Q: What does r²SCAN with HSE06 band edges give for Nb on Mo's site in Cs5BiMo4O16 (C2/c) (site 8f at 0.21 0.31 0.64, in the growth that favours it most) (remark: further charges may be stable)?
A: The formation energy with Fermi level in mid gap is 1.14 eV.

Q: What does DFT-r2SCAN give for As₄Ca₃Mg₂Ni₂ (P3̄m1, #164)?
A: The Curie temperature is 40 K, the mean field temperature is 84 K and the Curie Weiss temperature is 84 K.

Q: What does r²SCAN with spin–orbit coupling give for ZrMnSi (Pnma)?
A: The magnetic anisotropy constant is 0.045 MJ/m³ and the magnetic anisotropy energy is 0.014 meV per magnetic atom.

Task: estimate the DFT-r2SCAN result for Al₄CoIrNi₂ (R3̄m, #166).
Answer: field gradient Vzz (Ir) 1.49 ×10²¹ V/m², field gradient's asymmetry (Ir) 0.00, quadrupole coupling size (Ir) 29.4 MHz and highest NQR line (Ir) 14.7 MHz